Calculated properties

## orthorhombic Ca3SiO (#74), sulfur dopant on an oxygen site, substituted fraction x = 1/6
r2SCAN meta-GGA results
ΔE_sub: 3.35 eV

## rhombohedral CaAg4ZnGa2 (#166), (10-10) slab, 3.9 Å slab
GGA-PBEsol results
DOS near EF (about ±0.2 eV): 0.398 states/eV per atom

## tetragonal VW2Ge3Si3 (#107), (110) slab, 4.6 Å slab
HSE06 hybrid DFT results
DOS near EF (about ±0.2 eV): 0.374 states/eV per atom

## tetragonal Mg2Zr2Ti (#139), (110) slab, 6.4 Å slab
DFT-LDA results
theoretical E_gap: 0.00 eV

## Ag4Zn5 (I4/mmm)
DFT-LDA results
theoretical E_gap: 0.00 eV

## CoCu (P3m1), Fe substituting for Co (site 4 of 4), 25% Fe
GGA-PBEsol results
DOS near EF (about ±0.4 eV): 0.816 states/eV per atom
spin polarization P close to the Fermi level: -29.87 %
net magnetic moment of the simulation cell (spin only): 6.887 μ_B
maximum site-projected spin moment: 2.235 μ_B

## trigonal Cs2CaCdI6 (#164), (10-10) slab, 14.3 Å slab
r2SCAN meta-GGA results
electron affinity (EA): 2.79 eV

## HfNb2Mo8 (C2/m), (001) surface, 13.7 Å film
MACE-MPA-0 (machine-learned potential) results
surface energy per unit area: 2.85 J m-2

## cubic ZrTaCo4 (#216)
HISS results
DOS near EF (about ±0.4 eV): 0.452 states/eV per atom
spin polarization P close to the Fermi level: 41.75 %
maximum site-projected spin moment: 1.826 μ_B

## Co3Si, (100)-oriented slab, around 8 angstroms thick, outermost cobalt swapped out for rhodium
HSE06 hybrid DFT results
DOS near EF (about ±0.2 eV): 0.246 states/eV per atom
spin polarization P close to the Fermi level: 25.20 %
maximum site-projected spin moment: 1.863 μ_B

## rhombohedral Mn2FeCo (#160)
r2SCAN meta-GGA results
remark: doubtful
formation energy per atom: 0.12 eV atom⁻¹

## La2FeCoCGe2 (Cm)
OFR2 results
remark: doubtful: it includes the strain energy of another functional's geometry
formation energy per atom: -0.63 eV atom⁻¹

## orthorhombic Sr2AuGe3 (#69), cadmium dopant on a gold site, substituted fraction x = 1/4
GGA-PBEsol results
ΔE_sub: 1.13 eV

## cubic Ba2HoNbO6 (#225), (110) slab, 5.9 Å slab
MACE-MPA-0+D3(BJ) (machine-learned potential) results
surface energy per unit area: 1.52 J m-2

## CdSbO2F (P21/m)
rVV10 results
electron effective mass: 1.14 m_e

## trigonal MnCo3Al2 (#164), zinc dopant on an aluminum site (site 3 of 3), substituted fraction x = 1/12
r2SCAN meta-GGA results
remark: doubtful
a-axis length: 4.020 Å
lattice constant c: 9.864 Å
average nearest-neighbor distance at the 8-coordinate dopant site: 2.466 Å
volume change per atom: 0.807 %

## hexagonal ScZn2 (#191), (11-20) slab, 4.3 Å slab
HSE06 hybrid DFT results
theoretical E_gap: 0.00 eV

## tetragonal ordered Mg0.8Zn0.2Rh (#123), (110) slab, 6.5 Å slab
r2SCAN meta-GGA results
mean NN distance: 2.605 Å
slab thickness between the outermost nuclei: 4.540 Å
closest atom–atom distance: 2.485 Å

## Ti3AuH3 (Pm-3n), Sb substituting for Au, 1 in 4
r2SCAN+SOC results
DOS near EF (about ±0.4 eV): 0.498 states/eV per atom

## hexagonal MgO (#186), (11-20) slab, 6.5 Å slab
SCAN results
VBM depth below vacuum: 5.88 eV
experimental value: MgO (Fm-3m): ionisation energy = 9.1 eV (UPS)

## InAl2P3 (R3)
HSE06 hybrid DFT results
theoretical largest gap near EF: 2.445 eV
theoretical energy separation between the highest filled and lowest empty states: 2.445 eV

## triclinic Cd6ZnSTe6 (#1), gallium dopant on a cadmium site (site 3 of 6), substituted fraction x = 1/12
r2SCAN+D3(BJ) results
remark: doubtful: it includes the strain energy of another functional's geometry
ΔE_sub: 1.19 eV

## trigonal Pt2In3 (#164)
OFR2 results
DOS near EF (about ±0.4 eV): 0.252 states/eV per atom

## MnCo2Ni2Pt3 (Cm)
r2SCAN meta-GGA results
formation energy per atom: -0.22 eV atom⁻¹

## monoclinic LaRhSb2 (#12), palladium dopant on a rhodium site, substituted fraction x = 1/8
HSE06 hybrid DFT results
remark: doubtful: the cells may differ in a second way, such as a distortion that only some of them made, so their differences needn't come from the stated change
ΔE_sub: -0.29 eV

## hexagonal La2Cu3Ga6 (#189)
PET-OMat-S (machine-learned potential) results
remark: without LO-TO splitting
ω_max(Γ): 226 cm^-1

## trigonal Cd2Zn4SeTe5 (#156), neutral tellurium interstitial, 36-atom supercell, referenced to the pure elements
MS-B86bl results
remark: doubtful: it includes the strain energy of another functional's geometry
formation energy: 2.19 eV

## YPt2Sn, (10-10) film, about 12 Å thick
HISS results
work function: 3.79 eV

## monoclinic In4GaAs4Sb (#8), neutral arsenic monovacancy (site 2 of 4), 30-atom supercell, referenced to the pure elements
SevenNet-l3i5+D3(BJ) (machine-learned potential) results
formation energy: 1.80 eV

## tetragonal HfCu2 (#139), niobium dopant on a hafnium site, substituted fraction x = 1/9
MACE-MPA-0 (machine-learned potential) results
ΔE_sub: 1.00 eV

## hexagonal Nb3GaC2 (#194), zirconium dopant on a niobium site (3-fold site), substituted fraction x = 1/24
GGA-PBEsol results
DOS near EF (about ±0.4 eV): 0.317 states/eV per atom

## trigonal Co3AuSn2 (#164), (10-10) slab, 11.2 Å slab
HSE06 hybrid DFT results
theoretical E_gap: 0.00 eV